karrooite (MgTi2O5) (space group Cmcm), +1.5% biaxial strain in the (001) plane, other dimensions held by DFT-PBE => nearest-neighbor distance averaged over all atoms 1.919 Å, shortest O–neighbor distance in the first coordination shell 1.827 Å, maximum distance from O to its first-shell neighbors 2.098 Å
WSe₂, atomically thin sheet, +1% biaxial strain in its plane by DFT-PBE => nearest-neighbor distance averaged over all atoms 2.555 Å, thickness between the outermost atoms 3.336 Å, shortest Se–neighbor distance in the first coordination shell 2.555 Å, maximum distance from Se to its first-shell neighbors 2.555 Å
hexagonal YC₂ (space group P6/mmm), on the lattice of YB2 by DFT-r2SCAN => nearest-neighbor distance averaged over all atoms 2.175 Å, C-site bond length averaged over the 3 nearest neighbours 1.906 Å
rhombohedral MoW (space group R3̄m), on the lattice of NbMo by DFT-PBEsol => nearest-neighbor distance averaged over all atoms 2.711 Å, W-site bond length averaged over the 6 nearest neighbours 2.711 Å